Computed values

| Crystal | System | Functional | Remark | Energy change on moving the solute from an interstitial site in bulk Cu to the most stable segregation site [eV] |
|---|---|---|---|---|
| H at the Σ11 (113)[1-10] symmetric tilt grain boundary of fcc Cu | one solute atom per 0.85 nm² | DFT-r2SCAN | this method missed its lab check | -0.11 |